Calculated properties

Compound, System, Method, Remark, Bader charge of the Pd atom in charge state +1 [e], Bader charge of the Pd atom in charge state 0 [e]
zinc blende AlP, substitutional Pd impurity at the Al site, r2SCAN, this charge state isn't settled, 0.02, -0.01